| compound | system | functional | remark | result |
|---|---|---|---|---|
| atomic H adsorbed on Si-terminated NbSi2(10-12) precovered with 9.8 Si per nm² | 1.53 nm² cell | r²SCAN+rVV10//rev-vdW-DF2 | the same calculation in rev-vdW-DF2 missed its lab check on clean surfaces | ΔEf (vs. H₂(g)) -0.62 eV; change in adsorption energy relative to the clean surface (positive = weaker binding) -0.08 eV |
| O vacancy near the interface of a-Al₂O₃ on ML WSe₂ | 4.1 Å deep in amorphous Al₂O₃ from interface 1, site coordinated to 4 Al, EF = 0 measured from the VBM of 1L WSe₂, molecular O₂ reference | r²SCAN+rVV10 | one site in one model; includes a wider rearrangement of the stack; not converged with the cell's size; an unsure charge correction; a lower structure may be missing; not checked against measurements | formation energy for a defect charge of +2 3.12 eV |
| AlCl₂ adsorbate on Rh(100) | - | rev-vdW-DF2 | this method missed its lab check; some starts fell apart, so it may be short-lived | E_form (ref. Al(s), HCl(g), H₂(g)) -4.30 eV |
| atomic H adsorbed on Si-terminated C54-TiSi2(111) precovered with 13.9 H per nm² | supercell area of 1.36 nm² | RPBE//rev-vdW-DF2 | the same calculation in rev-vdW-DF2 missed its lab check on clean surfaces; the surface itself rearranges; may include a further rebuilding of the surface | ΔEf (vs. H₂(g)) 0.02 eV; change in adsorption energy relative to the clean surface (positive = weaker binding) 0.15 eV |
| Zn interstitial near the amorphous Al₂O₃/amorphous InGaZn₄O₇ interface | 6.9 Å into the amorphous InGaZn4O7 from interface 2, bonded to 4 O at charge +2, Fermi level at the VBM of amorphous InGaZn4O7, against hcp Zn | HSE06 hybrid DFT | one site in one model; includes a wider rearrangement of the stack; the defect moves or rebonds away from this site; not converged with the cell's size; a hybrid's energy for a metal is a doubtful reference; not checked against measurements | formation energy for a defect charge of +2 -5.59 eV |
| N on O's site near the interface of amorphous Al2O3 on amorphous InGaZnO4 | 2.7 Å into the amorphous InGaZnO4 from interface 2, at a site bonded to 1 Ga + 2 In + 1 Zn, Fermi level at the VBM of amorphous InGaZnO4, against N2 molecules and O2 molecules | HISS | one site in one model; not checked against measurements | formation energy for a defect charge of 0 4.74 eV |
| Al(Me-amd)I adsorbed on Al-terminated Ni2Al3(10-11) | Me-amd: N,N'-dimethylacetamidinate | r²SCAN+rVV10//rev-vdW-DF2 | the same calculation in rev-vdW-DF2 missed its lab check | formation energy relative to Al(s), CH₄(g), NH₃(g), HI(g) and H₂(g) 0.38 eV |
| atomic H coadsorbed with a pre-existing C adlayer (8.9 atoms nm⁻²) on Si-terminated Mo₃Si(110) | supercell area of 1.35 nm² | r²SCAN+rVV10//rev-vdW-DF2 | the same calculation in rev-vdW-DF2 missed its lab check on clean surfaces; the surface itself rearranges; may include a further rebuilding of the surface | ΔEf (vs. H₂(g)) -0.64 eV; change in adsorption energy relative to the clean surface (positive = weaker binding) -0.49 eV |
| Ga_Al centre near the interface of Al₂O₃-capped Al₀.₂₅Ga₀.₇₅N(0001) | 2.2 Å into the amorphous Al2O3 from interface 1, the Ga face, (0001), of Al0.25Ga0.75N against Al2O3, at a site bonded to 5 O, Fermi level at the VBM of Al0.25Ga0.75N, against α-Ga and fcc Al | HISS | one site in one model; a hybrid's energy for a metal is a doubtful reference; not checked against measurements | formation energy for a defect charge of 0 2.95 eV |
| O_i close to the Si(001)–Si₄O₅N₂ boundary | 0.1 Å deep into amorphous Si₄O₅N₂ (interface 1), Q = 0 bonded to 2 Si, Q = -2 bonded to 2 Si, Fermi level at the Si valence band maximum, with respect to O₂ molecules | r2SCAN meta-GGA | one site in one model; its rebonding leaves an atom further out short of a bond; not checked against measurements | formation energy for a defect charge of -1 -0.55 eV; formation energy for a defect charge of -2 -0.06 eV |
| SiFI₂ on a NiSi(010) surface terminated by both Ni and Si atoms (indexed with b < a < c) | - | optB88-vdW//rev-vdW-DF2 | the same calculation in rev-vdW-DF2 missed its lab check | ΔEf [HF(g)/SiH₄(g)/HI(g)/H₂(g) reference] -4.09 eV |
| Hf(NH3)Cp2Cl2 adsorbed on Hf/N-terminated HfN(100) | - | rev-vdW-DF2 | this method missed its lab check; some starts fell apart, so it may be short-lived | formation energy relative to Hf(s), CH₄(g), HCl(g), NH₃(g) and H₂(g) 4.86 eV |
| H at an interstitial site near the interface between HfO₂/SiO₂ and strained Si₀.₇₅Ge₀.₂₅(001) (in-plane lattice parameter of Si) | 1.3 Å into the amorphous SiO2 from interface 1, the upper (001) face of Si0.75Ge0.25 against SiO2, bonded to 1 Si at charge +1, bonded to 1 Si at charge -1, Fermi level at the VBM of Si0.75Ge0.25, against H2 molecules | r2SCAN meta-GGA | one site in one model; its rebonding leaves an atom further out short of a bond; not converged with the cell's size; not checked against measurements | formation energy for a defect charge of +1 1.00 eV |
| SiH₂Cl on the Si-terminated tetragonal WSi₂(112) surface at an initial F coverage of 12.1 atoms/nm² | supercell area of 1.24 nm² | r²SCAN+rVV10//rev-vdW-DF2 | the same calculation in rev-vdW-DF2 missed its lab check on clean surfaces; the surface itself rearranges; the layer rearranges into a higher form than its reference, and a lower one may exist; the layer has a lower arrangement that the search missed; the search may have missed a lower arrangement of the layer; may include a further rebuilding of the surface | ΔEf (vs. SiH₄(g), HCl(g), H₂(g)) -1.14 eV; change in adsorption energy relative to the clean surface (positive = weaker binding) 0.66 eV |
| O vacancy in the vicinity of the a-SiO₂/a-Y₂O₃ interface | 1.7 Å into the a-Y₂O₃ layer from interface 1, bonded to 4 Y, EF at EV(a-Y₂O₃), reference: O₂ molecules | r2SCAN meta-GGA | one site in one model; not converged with the cell's size; a lower structure may be missing; not checked against measurements | formation energy for a defect charge of +2 -0.21 eV |
| O interstitial in amorphous Ga-Zn-O (Ga:Zn = 5:1) | site hosting a peroxide anion at net defect charge 0, cation–O distances 1.98 Å (Ga) and 2.02 Å (Zn) for one atom, 1.89 Å (Ga) and 2.06 Å (Zn) for the other, electron chemical potential at the CBM, ½O₂ reference state | r2SCAN meta-GGA | a learned potential made the glass; not checked against measurements, and a related check on crystals missed; one site in one model | energy of formation for charge state -2 -1.95 eV |